First-principles data

Q: What does the Boltzmann equation for a metal (on r2SCAN's electron-phonon coupling, with PBEsol's spin-orbit correction) give for Hf3SiN in Cmcm?
A: The conduction-electron mean free path at 300 K calculated with r2SCAN plus any correction for spin-orbit interaction is 6.5 nm, the ρ_ph(300 K) from r2SCAN with any SOC correction is 31.58 micro-ohm cm, the ρ(300 K) for 8 nm × 8 nm wire (r2SCAN, SOC-corrected where applicable) is 25.5 micro-ohm cm, the r2SCAN Drude scattering time τ of electrons at 300 K, including any SOC correction is 13.4 fs, the ratio of the largest to the smallest principal resistivity is 3.68 and the intrinsic (phonon-limited) resistivity along the easy transport direction at 300 K is 17.74 micro-ohm cm.

Q: What does DFT (r2SCAN) give for Mn3Al4Si2C2 in C2/c?
A: The maximum local magnetic moment is 3.06 μB, the saturation magnetization is 0.00 T, the absolute value of the spin polarization at E_F is 0.00 % and the energy change from FM to the most stable non-FM ordering is -104.3 meV per magnetic atom.

Task: estimate the DFT (r2SCAN) result for ScAlO3 in R3m.
Answer: mass density 3.84 g/cm^3, E_compound − E_competing phases 49 meV atom⁻¹ and E_coh per atom 6.76 eV atom⁻¹
Measurements on ScAlO3 (perovskite, Pnma) find a density of 4.28 g/cm³.

Task: estimate the DFT (r2SCAN) result for gamma-N₃Nb₄ in I4/mmm, No. 139.
Answer: E_f -1.1 eV atom⁻¹

Task: estimate the DFT (PBEsol) result for tetragonal Co₄FeGaScZn in I4₁md, No. 109.
Answer: magnetic moment per atom 0.5 μ_B/atom

Task: estimate the hybrid DFT (HSE06) result for tetragonal BaCd₃P₈Sn₄ in P-4, No. 81.
Answer: calculated fundamental gap including spin–orbit effects 1.01 eV

Q: What does DFT (r2SCAN) give for tetragonal CsN₃?
A: The E_f is -0.2 eV atom⁻¹.
In the lab, it shows a formation enthalpy of -0.026 eV/atom (298 K).

Task: estimate the DFT (r2SCAN) result for hexagonal Mn₃Re₂Si in P6₃/mmc, No. 194.
Answer: magnetic moment per atom 0.0 μ_B/atom

Q: What does DFT (PBEsol) give for Ni3H2Se in I4/mmm?
A: The atomic volume is 10 Å3/atom.

Q: What does r2SCAN, harmonic give for rhombohedral Al₄AuGe₂La in R-3m, No. 166 (element: Au)?
A: The min ω_opt(Γ) (r2SCAN, < 0 if imaginary) is 55 1/cm, the r2SCAN maximum zone-center phonon frequency without the nonanalytic correction is 298 1/cm, the r2SCAN minimum phonon frequency ω_min over cell-doubling modes (< 0 if imaginary) is 38 1/cm, the frequency of the most unstable phonon mode from r2SCAN (negative, or 0 if all modes are stable) is 0 1/cm, the highest frequency in the r²SCAN phonon dispersion is 364 1/cm and the average phonon frequency ⟨ω⟩ calculated with r2SCAN is 196 1/cm.

Q: What does vdW-DF3-opt2 give for orthorhombic Ge₃La₂Se₅Te₅ in Pmn2₁, No. 31?
A: The atomic volume is 28 Å3/atom.

Q: What does DFT (r2SCAN) give for BaZrSe3 in P63?
A: The bulk modulus B_0 is 21 GPa.

Q: What does r2SCAN+rVV10 give for Ba2SrPbTe4 in Pmma?
A: The mass density is 5.69 g/cm^3, the E_compound − E_competing phases is 22 meV atom⁻¹ and the E_coh per atom is 4.11 eV atom⁻¹.

Task: estimate the DFT (r2SCAN) result for the orthorhombic B₂Mo₂Ta₅W₂ (101) surface in Cmmm, No. 65.
Answer: surface energy σ 3.2 J/m2

Q: What does a learned potential, harmonic, on a structure that the potential relaxed and DFT didn't give for cubic Au in Fm-3m, No. 225?
A: The MLIP-predicted frequency of the softest cell-doubling mode (negative for an unstable mode) is 64 1/cm, the frequency of the most unstable phonon mode with a machine-learned interatomic potential (negative, or 0 if all modes are stable) is 0 1/cm, the upper limit of the phonon spectrum predicted by an ML potential is 159 1/cm, the average vibrational frequency calculated with a machine-learned force field is 96 1/cm, the upper edge divided by lower edge of the lowest-frequency gap in the phonon spectrum computed with a machine-learning force field (1 without a gap) is 1 and the E_ZP (ML potential) is 17.8 meV atom⁻¹.

Q: What does Boltzmann equation in PET-MAD, on a structure that the potential relaxed and DFT didn't give for tetragonal CdSe in P4₂/mnm, No. 136 (temperature: 300)?
A: The average phonon thermal conductivity at 300 K from Boltzmann transport with an ML potential is 2.42 W/(m·K), the maximum directional lattice thermal conductivity κ_lat at T = 300 K (BTE with MLIP force constants) is 2.94 W/(m·K), the LTC in the most thermally resistive direction at 300 K from the phonon Boltzmann equation with MLIP force constants is 2.17 W/(m·K), the κ_L anisotropy (max/min) at 300 K from the phonon BTE with an ML potential is 1.35, the direction-averaged LTC in the isotopically pure limit at 300 K (MLP-based phonon BTE) is 2.45 W/(m·K) and the mean frequency-normalised phonon linewidth at 300 K from MLIP-based Boltzmann transport is 3.71 %.
When CdSe (P63mc) is measured, the thermal conductivity is 0.063 W/(cm K), or 6.3 W/(m K) (300 K).